DFT results

When an O vacancy defect next to In on the Hf site in monoclinic HfO₂ (charge -2, spin 1/2, on the O site with 3 Hf at a mean 2.08 Å, about C1 symmetry, nucleus: In with 3 O at 2.17 to 2.36 Å, part of the defect, 3.06 Å from the atom with the most spin) is calculated with r2SCAN on HSE06 geometries (remark: the isotropic part lacks core polarization), the isotropic ¹¹⁵In hyperfine coupling a is -249 MHz and the axial ¹¹⁵In hyperfine coupling b (A∥ = a + 2b) is 17.4 MHz.
We ran DFT (r2SCAN) on a Zn atom (bonded to 4 O; 3.64 Å from the defect) at an O vacancy (charge +2; the missing O was bonded to 2 In and 2 Zn; nearest metals In at 1.6 Å, Zn at 2.8 Å, In at 2.8 Å, Zn at 3.2 Å and Zn at 3.2 Å) in amorphous ternary oxide containing indium and zinc in a mole ratio of 1 to 3 (remark: not checked against measurements; a learned potential made the glass; includes a lasting rearrangement of the glass; without the cell's charged background, about 0.2 eV higher per unit of positive charge; with the core hole its sign may differ) and found that its initial-state Zn 1s binding-energy shift (relative to its element's mean in the defect-free film) is 0.09 eV and its initial-state Zn 1s binding-energy shift (relative to the same atom without the defect) is 0.10 eV.
We ran HSE06 ΔSCF on r2SCAN+rVV10 geometries on an F atom (in F5Mo; bonded to Mo; one of 2 alike) of the adsorbed product of the step MoF6 → MoF5* + F* on clean (0001) face of Al₂O₃ in the alpha phase (adsorbate coverage of 0.73 per nm²) (remark: its lab check passed, but had no case like this; the product may have lower forms; less sure, as electrons probably drifted into a level that the hole pulls down) and found that its core-level F 1s binding energy (from the vacuum level of the adsorbate-free surface, calibrated to one measured line) is 689.77 eV.
When NH2 adsorbed on Ge(100)-(2×1), with one OH and one H on each dimer, and every OH on the same side of the row (coverage 0.78 per nm², intact) is calculated with RPBE-D3//r2SCAN+rVV10 (remark: not checked against measurements; at best metastable, as a reacted form is lower in r2SCAN+rVV10; a bond of the surface opens), the adsorption energy (negative if bound) is -1.61 eV.
We ran ωB97M-V//ωB97X-D3(BJ) on the splitting of Os(OH)₃⁺ in vacuum into neutral Os(OH)₂ and the OH cation (remark: not checked against measurements; includes a large, rough spin-orbit shift; a ground state's spin is unsure) and found that its dissociation energy at 0 K is 8.49 eV.
When an O atom (bonded to 2 Ga and 2 Zn; 3.00 Å from the defect) at an O vacancy holding one H (charge +1; as H on metal; the missing O was bonded to 1 In and 3 Ga; nearest metals Ga at 2.0 Å, Ga at 2.3 Å, Ga at 2.4 Å, In at 2.5 Å and Ga at 3.7 Å) in amorphous InGaZnO₄ is calculated with DFT (r2SCAN) (remark: not checked against measurements; a learned potential made the glass; without the cell's charged background, about 0.2 eV higher per unit of positive charge; with the core hole its sign may differ), the initial-state O 1s binding-energy shift (relative to its element's mean in the defect-free film) is 0.26 eV and the initial-state O 1s binding-energy shift (relative to the same atom without the defect) is 0.01 eV.
When the gas-phase reaction SiH₂Cl₂ + (CH₃)₂NNH₂ → SiH₂ClNHN(CH₃)₂ + HCl is calculated with r2SCAN-D4//ωB97X-D3(BJ), the reaction enthalpy at 298 K is 24.3 kJ/mol.
We ran ωB97M-V//ωB97X-D3(BJ) on the gas-phase abstraction Ru(C2H5)Cp(CO)2 + H → Ru(CH3CH)Cp(CO)2 + H2 (remark: this method missed its lab check on transition metals' reaction enthalpies) and found that its reaction enthalpy at 298 K is -27.1 kJ/mol, its Gibbs energy of reaction at 100 °C and 1 bar is -38.2 kJ/mol, its Gibbs energy of reaction at 200 °C and 1 bar is -41.2 kJ/mol, its Gibbs energy of reaction at 300 °C and 1 bar is -44.2 kJ/mol and its Gibbs energy of reaction at 400 °C and 1 bar is -47.3 kJ/mol.